Computed values

LAK on r2SCAN geometries gives an O atom (bonded to 1 In, 1 Ga and 1 Zn; 3.31 Å from the defect) at an O vacancy holding two H (charge 0; as two H on metals; the missing O was bonded to 1 Ga and 2 Zn; nearest metals Zn at 1.5 Å, Zn at 2.7 Å, Zn at 2.8 Å, Zn at 3.5 Å and Ga at 3.5 Å) in InGaZnO₄ with an amorphous structure (remark: such values missed their lab check; a learned potential made the glass; the structure isn't a minimum in HSE06; includes a lasting rearrangement of the glass) a quadrupole coupling C_Q of ¹⁷O of 4.38 MHz.